Simulation summary

Q: What does PET-MAD-S 1.6 (machine-learned potential) give for Mg₃ZnS₃Te (R3m)?
A: The ΔEf is -1.3 eV atom⁻¹.

Q: What does rev-vdW-DF2 give for Zr₃N₂ (R3̄m) (under uniaxial strain of +2.4% in the [11̄00] direction, other dimensions fixed)?
A: The theoretical bandgap is 0.0 eV.

Q: What does MS0 give for Mg₂Hg₂Te₃Se (Fmm2)?
A: The ΔEf is -0.6 eV atom⁻¹.

Task: estimate the HSE06 result for Ga₄BAs₅ (I4̄).
Answer: theoretical bandgap 1.9 eV

Task: estimate the r2SCAN result for ZrScAg₈ (P4/m).
Answer: volume 18 Å^3/atom

Q: What does LDA give for ordered Hf₀.₅Ti₀.₅N (Pmma) (remark: doubtful: it includes the strain energy of another functional's geometry)?
A: The ΔEf is -2.1 eV atom⁻¹.

Q: What does LDA (VWN) give for HfRhPtPd (Pmmm)?
A: The density of states within about 0.2 eV of the Fermi energy is 0.754 states/eV per atom and the mean carrier speed at the Fermi energy is 3.330 10⁵ m/s.

Q: What does HSE06 give for TiNbWN₃ (Cm)?
A: The theoretical bandgap is 0.0 eV.

Q: What does r2SCAN give for RbK₂ReO₄ (I4̄) ((001)-plane biaxial strain: -0.8%)?
A: The volume is 19 Å^3/atom.

Task: estimate the PBEsol result for PtLi₂Cu₄ (I4/mmm).
Answer: density of states within about 0.2 eV of the Fermi energy 0.270 states/eV per atom, G_Hill 40.37 GPa, VRH-averaged elastic modulus E 107.5 GPa, second-order elastic constant C11 198.3 GPa, second-order elastic constant C12 42.35 GPa and second-order elastic constant C13 82.88 GPa

Q: What does HSE06 give for TiMoVCrC₂ (P4mm)?
A: The theoretical bandgap is 0.0 eV.

Q: What does HSE06 give for ZnPd₂Cu (Fm3̄m) ((110)-plane biaxial strain: -1.6%)?
A: The minimum optical phonon frequency ω_min at the Γ point (imaginary modes negative) is 153.1 cm⁻¹.

Q: What does HSE06 give for CsScGeBr6 (P312) (at 2 GPa)?
A: The theoretical minimum direct band gap is 3.468 eV.

Q: What does HSE06 give for VSiO2 (R-3m)?
A: The volume is 9 Å^3/atom.

Experiment gives SnO2 (rutile, P42/mnm) a band gap of 3.7 eV.
Q: What does PBEsol give for SnO₂ (Pbca)?
A: The theoretical bandgap is 1.2 eV.

Q: What does PBEsol give for Mg₂GeSiN₄ (I4̄)?
A: The G_Hill is 86.76 GPa, the VRH-averaged elastic modulus E is 221.8 GPa, the second-order elastic constant C11 is 276.0 GPa, the second-order elastic constant C12 is 98.49 GPa and the second-order elastic constant C13 is 145.2 GPa.